PtSn2S5Se (No. 156) by optB88-vdW => volume 22.3 Å³/atom
Hg5CdTe6 (No. 157) by GGA-PBEsol => volume 34.5 Å³/atom